{"compound": "monoclinic ZrO2", "space_group": "P2_1/c", "system": "pair made of a silicon substitutional on zirconium and interstitial oxygen, charge -1, spin 1/2, about C1 symmetry, nucleus: Zr with 8 O at 2.07 to 2.40 Å, 2.26 Å from the atom with the most spin", "method": "r²SCAN on HSE06 geometries", "remark": "this charge is never the stable one; the isotropic part is numerically unsure by about 3 MHz; the isotropic part lacks core polarization; in a test radical the isotropic part was over 25% off the all-electron value", "⁹¹Zr isotropic hyperfine coupling constant [MHz]": 10.4}